Computed values

According to r2SCAN, the recoil ejection of HfCl from the surface of chlorinated monoclinic HfO2(-111) with 2.3 terminal Cl per nm² and 6.9 bridging Cl per nm² (Hf at z_top − 2.30 Å (z_top = highest atom), HfCl kicked as one unit along the outward normal, bonded to the surface via 5 Hf-O and 1 Hf-Cl, A = 1.31 nm², T = 0 K) has a ⟨d(Hf-O)⟩ to the surface before the kick of 2.11 Å, a Hf–Cl bond length to the surface before the recoil of 2.72 Å, a Hf-Cl bond length within the group before the kick of 2.42 Å, an initial net Bader charge of the group of 1.91 e, a Bader charge on the kicked Hf atom before the kick of 2.57 e and an average net atomic charge (Bader) per Cl atom bonded to it before the recoil is applied of -0.65 e.